DFT results

scalar-relativistic CCSD(T) predicts that an isolated neutral O–Rb atom pair (head-on approach along the lowest potential curve found, at the stated c.m. energy) (remark: not checked against measurements) has a closest-approach distance at 1000 eV of 0.4241 angstrom and a closest-approach distance at 3000 eV of 0.2747 angstrom.
HSE gives indium-doped wurtzite Ga0.75Sc0.25N (16.7% of cation sites) (stress-free, Ga28Sc12In8N48 SQS supercell, one configuration) (remark: the same calculation in r2SCAN+rVV10 missed its lab check) an ordinary component of the high-frequency dielectric tensor, E ⊥ c of 5.47 and a high-frequency dielectric constant parallel to the c axis of 5.63.